Computed values

With PET-OMat-S (machine-learned potential), we obtain for Sc<sub>2</sub>Te<sub>2</sub>Se in Cc, no. 9 (strained +4.5% in shear between [010] and [001]) (remark: without LO-TO splitting) a maximum zone-center phonon frequency (no LO-TO splitting) of 265 cm-1.
With HSE, we obtain for L21 SnPd<sub>2</sub>Hf (biaxial ε<sub>∥</sub> = +1.6%, (001) plane) (remark: without LO-TO splitting) a maximum zone-center phonon frequency (no LO-TO splitting) of 154 cm-1.